Task: estimate the r2SCAN meta-GGA result for FeRhZr4 [No. 124].
Answer: average Bader volume of Zr 18.1 Å^3, average Bader volume of Fe 20.8 Å^3 and average Bader volume of Rh 23.8 Å^3

Task: estimate the r2SCAN meta-GGA result for tetragonal lanthanum fluoride selenide.
Answer: average Bader volume of La 19.4 Å^3, average Bader volume of Se 30.0 Å^3 and average Bader volume of F 12.5 Å^3

Q: What does r2SCAN+rVV10 give for C6H4N2O6 [No. 14]?
A: The average Bader volume of C is 8.9 Å^3, the average Bader volume of H is 3.4 Å^3, the average Bader volume of O is 15.3 Å^3 and the average Bader volume of N is 6.9 Å^3.

Task: estimate the r2SCAN meta-GGA result for FeGa8Ho2 [No. 123].
Answer: average Bader volume of Ho 15.7 Å^3, average Bader volume of Fe 13.6 Å^3 and average Bader volume of Ga 18.7 Å^3